First-principles data

tetratantalum hafnium pentacarbide [No. 87] by LDA → density of states within about 0.2 eV of the Fermi energy 0.293 states/eV per atom